Q: What does LAK give for a neutral copper vacancy defect (Vac_{Cu}) (8-fold site) in tetragonal Ag2 Al1 Cu2 [I4mm] (supercell size: 25 atoms)?
A: The density of states within about 0.4 eV of the Fermi level is 0.254 states/eV per atom.

Q: What does GGA-PBEsol give for a nanosheet of Ga2 Ge1 Te4?
A: The density of states within about 0.4 eV of the Fermi level is 0.289 states/eV per atom.